Calculated properties

* wurtzite AlN (space group P63mc), O on N's site next to O on N's site, charge +1, spin 1/2, about Cs symmetry, nucleus: Al with 4 N at 1.88 to 1.90 Å, 5.3 Å from the atom with the most spin: HSE06 (remark: this charge is never the stable one; the isotropic part lacks core polarization) principal ²⁷Al hyperfine coupling of smallest magnitude 39.4 MHz, principal ²⁷Al hyperfine coupling of second-largest magnitude 39.6 MHz, largest-magnitude principal value of the ²⁷Al hyperfine tensor 45.7 MHz
* rutile germanium dioxide, Al dopant on a Ge site complexed with an Al dopant on a Ge site, charge -1, spin 1/2, about Cs symmetry, nucleus: Al with 6 O at 1.84 to 2.01 Å, part of the defect, 2.01 Å from the atom with the most spin: HSE06 (remark: the isotropic part lacks core polarization) principal ²⁷Al hyperfine coupling of smallest magnitude -10.9 MHz, principal ²⁷Al hyperfine coupling of second-largest magnitude -13.7 MHz, largest-magnitude principal value of the ²⁷Al hyperfine tensor -13.9 MHz
* α-alumina, Ru dopant on an Al site, charge 0, spin 1/2, about C3 symmetry, nucleus: Al with 6 O at 1.85 to 1.97 Å, 2.81 Å from the atom with the most spin, mean of 3 alike: HSE06 (remark: the isotropic part lacks core polarization) principal ²⁷Al hyperfine coupling of smallest magnitude 4.10 MHz, principal ²⁷Al hyperfine coupling of second-largest magnitude 4.21 MHz, largest-magnitude principal value of the ²⁷Al hyperfine tensor 6.54 MHz